DFT results

Within r2SCAN, a neutral V(Zr) center in orthorhombic TiZrSi2 (space group No. 26) (relative to the pure elements, supercell of 32 atoms) is found to have a defect formation energy of 3.8 eV.
Within PET-OMat-S (machine-learned potential), a neutral V(Hf) center (site 2 of 2) in tetragonal Hf2GeSiO8 (space group No. 82) (relative to the pure elements, supercell of 24 atoms) is found to have a defect formation energy of 16.8 eV.
Within PBE+D3(BJ), a neutral N(i) center in 2H-tantalum(IV) sulfide (24-atom simulation cell, S-rich chemical potentials) is found to have a defect formation energy of 1.4 eV.
A neutral V(S) center in 2H-tungsten disulphide (space group No. 194) (24-atom simulation cell, W-rich chemical potentials) was studied in vdW-DF-cx (remark: doubtful: it includes the strain energy of another functional's geometry), where its defect formation energy equals 2.1 eV.